Simulation summary

We ran BEEF-vdW on a neutral iridium-on-cobalt antisite defect (Ir_Co) (site 2 of 2) in Ga2PtCo2IrMn2 (P-4m2, no. 115) (vs. pure elements, 32 atoms/cell) (remark: doubtful: it includes the strain energy of another functional's geometry) and found that its E_form is -0.11 eV.

We ran r2SCAN+D4 on a neutral zinc vacancy (V_Zn) (site 1 of 5) in InZn7Sr2 (P-4m2, no. 115) (vs. pure elements, 30 atoms/cell) and found that its E_form is 1.02 eV.

We ran HSE on a neutral native silver interstitial (Ag_i) in AgNiSr3 (P-1, no. 2) (vs. pure elements, 30 atoms/cell) (remark: doubtful: it includes the strain energy of another functional's geometry) and found that its E_form is 0.21 eV.

We ran PET-MAD-S 1.6 (machine-learned potential) on a neutral scandium vacancy (V_Sc) in Al3MoSc2 (R-3m, no. 166) (vs. pure elements, 24 atoms/cell) and found that its E_form is 3.28 eV.

We ran vdW-DF2 on a neutral native zinc interstitial (Zn_i) in Zn7CdS6Te2 (P3m1, no. 156) (vs. pure elements, 48 atoms/cell) (remark: doubtful: it includes the strain energy of another functional's geometry) and found that its E_form is 2.83 eV.

We ran optB88-vdW on a neutral Ir-on-Mn antisite in Mg2MnIr5B2 (P4/mbm) (40-atom cell, from the pure elements) (remark: not the ground state; doubtful: it includes the strain energy of another functional's geometry) and found that its E_form is 1.71 eV.

We ran HSE on a neutral ruthenium vacancy (V_Ru) in FeRuCaSi2 (I-4m2, no. 119) (vs. pure elements, 25 atoms/cell) (remark: doubtful: it includes the strain energy of another functional's geometry) and found that its E_form is -1.96 eV.

We ran r²SCAN on a neutral zinc-on-vanadium antisite defect (Zn_V) (7-fold site) in V2ZnO6 (Amm2, no. 38) (vs. pure elements, 36 atoms/cell) and found that its E_form is 9.62 eV.

When a neutral Zn vacancy (site 2 of 5) in RhZn15 (P312) (48-atom cell, Rh-rich) is calculated with SevenNet-l3i5 (machine-learned potential), the E_form is -0.11 eV.

When a neutral Pt-on-Au antisite in PtPd3Au2 (P4/mmm) (24-atom cell, from the pure elements) is calculated with r²SCAN, the E_form is 0.23 eV.

When a neutral platinum-on-selenium antisite defect (Pt_Se) in PtSeTe (P21/m, no. 11) (vs. pure elements, 24 atoms/cell) is calculated with GGA-PBEsol, the E_form is 0.98 eV.

We ran GGA-PBEsol on a neutral Ni vacancy (site 3 of 4) in PtNi4CuAl6 (P4mm) (24-atom cell, from the pure elements) and found that its E_form is 1.09 eV.

When a neutral strontium vacancy (V_Sr) in BiSrAsO5 (P-1, no. 2) (vs. pure elements, 32 atoms/cell) is calculated with GGA-PBEsol, the E_form is 10.26 eV.

We ran GGA-PBEsol on a neutral Al-on-Pt antisite (4-fold site) in La2Pt3Al4Sn (P-4m2) (30-atom cell, from the pure elements) and found that its E_form is 1.14 eV.

We ran GGA-PBEsol on a neutral palladium vacancy (V_Pd) (site 3 of 3) in AuPd5 (C2/m, no. 12) (Au-rich case, periodic cell with 36 atoms) and found that its E_form is 1.26 eV.

When a neutral carbon vacancy (V_C) (next to 6 Hf) in Zr2Hf3C4N (R-3m, no. 166) (vs. pure elements, 30 atoms/cell) is calculated with HSE (remark: doubtful: it includes the strain energy of another functional's geometry), the E_form is 1.37 eV.